Simulation summary

DFT-r2SCAN run on AlVO4 in P-421m finished: theoretical E_g^dir = 1.355 eV